First-principles data

the reaction SiHF3* → SiF3* + H* on Mo(321) by harmonic transition-state theory on optB88-vdW//rev-vdW-DF2 (remark: the same calculation in rev-vdW-DF2 missed its lab check on barriers; the path may rise further; it probably has a faster way to split; only an estimate, as no saddle converged) → 200 °C forward rate constant, log10(k/s⁻¹) 10.3, 300 °C forward rate constant, log10(k/s⁻¹) 10.6, 400 °C forward rate constant, log10(k/s⁻¹) 10.8, base-10 logarithm of the per-site reverse rate constant in s⁻¹ at 300 °C and unit coverages -3.6, log10 γ at 300 °C, γ = reaction probability per gas-surface collision -1.4
the reaction CH2NCH* → CH2NC* + H* on Mo/N-terminated β-Mo2N(001) by harmonic transition-state theory on optB88-vdW//rev-vdW-DF2 (remark: the same calculation in rev-vdW-DF2 missed its lab check on barriers; the program warned about an electronic state) → 200 °C forward rate constant, log10(k/s⁻¹) 7.5, 300 °C forward rate constant, log10(k/s⁻¹) 8.5, 400 °C forward rate constant, log10(k/s⁻¹) 9.2, base-10 logarithm of the per-site reverse rate constant in s⁻¹ at 300 °C and unit coverages 8.8
the reaction Ta(NH)Cl4* → TaCl4* + NH* on N-terminated ε-TaN(10-11) by harmonic transition-state theory on optB88-vdW//rev-vdW-DF2 (remark: the same calculation in rev-vdW-DF2 missed its lab check on barriers; a bond is so stretched that an adsorbate may be little more than its pieces; the barrier may be far too high, as the path may not begin at the reactant's lowest pose) → 200 °C forward rate constant, log10(k/s⁻¹) -2.9, 300 °C forward rate constant, log10(k/s⁻¹) -0.2, 400 °C forward rate constant, log10(k/s⁻¹) 1.6
reaction CuI* + SiH3* → Cu* + SiH3I* on Cu(111) by harmonic transition-state theory on r2SCAN+rVV10//rev-vdW-DF2 (remark: the same calculation in rev-vdW-DF2 missed its lab check on barriers) → log10 of the forward rate constant in site⁻¹ s⁻¹ at 200 °C and unit coverages 0.4, log10 of the forward rate constant in site⁻¹ s⁻¹ at 300 °C and unit coverages 2.4, log10 of the forward rate constant in site⁻¹ s⁻¹ at 400 °C and unit coverages 3.8, base-10 logarithm of the per-site reverse rate constant in s⁻¹ at 300 °C and unit coverages 12.4
reaction CH₂CH(a) → C₂H₂(a) + H(a) on IrSi(011), Si termination, b < a < c axis convention by harmonic transition-state theory on rev-vdW-DF2 (remark: this method missed its lab check on barriers) → 200 °C forward rate constant, log10(k/s⁻¹) 3.0, 300 °C forward rate constant, log10(k/s⁻¹) 4.8, 400 °C forward rate constant, log10(k/s⁻¹) 6.0, base-10 logarithm of the per-site reverse rate constant in s⁻¹ at 300 °C and unit coverages 5.6
dissociation of adsorbed CH₃CH₂CH₂CH into adsorbed CH₃CH₂CH₂C and H on Ru(101̄1) by harmonic transition-state theory on r2SCAN+rVV10//rev-vdW-DF2 (remark: the same calculation in rev-vdW-DF2 missed its lab check on barriers) → 200 °C forward rate constant, log10(k/s⁻¹) 12.3, 300 °C forward rate constant, log10(k/s⁻¹) 12.5, 400 °C forward rate constant, log10(k/s⁻¹) 12.6, base-10 logarithm of the per-site reverse rate constant in s⁻¹ at 300 °C and unit coverages 2.5
reaction TiBr4* → TiBr3* + Br* on Si-terminated C54-TiSi2(111) precovered with 8.8 Br per nm², supercell area of 1.36 nm² by harmonic transition-state theory on r2SCAN+rVV10//rev-vdW-DF2 (remark: the same calculation in rev-vdW-DF2 missed its lab check on clean surfaces' barriers; the surface itself rearranges; it may split as it lands; the layer has a lower arrangement that the search missed; the barrier may be too high, as the path starts above the reactants' lowest state; the layer rearranges into a higher form than its reference, and a lower one may exist; the search may have missed a lower arrangement of the layer; may include a further rebuilding of the surface; the layer is metastable; DFT didn't follow the whole path; may be too fast, as any rise to the separated fragments isn't counted) → 200 °C forward rate constant, log10(k/s⁻¹) -17.8, 300 °C forward rate constant, log10(k/s⁻¹) -12.6, 400 °C forward rate constant, log10(k/s⁻¹) -8.9
elementary step Co(CH₃NC(CH₃)NCH₂)(ads) → Co(ads) + CH₃NC(CH₃)NCH₂(ads) on the mixed Co/Si-terminated CoSi(100) surface by harmonic transition-state theory on RPBE//rev-vdW-DF2 → 200 °C forward rate constant, log10(k/s⁻¹) 4.4, 300 °C forward rate constant, log10(k/s⁻¹) 5.7, 400 °C forward rate constant, log10(k/s⁻¹) 6.6, base-10 logarithm of the per-site reverse rate constant in s⁻¹ at 300 °C and unit coverages 7.2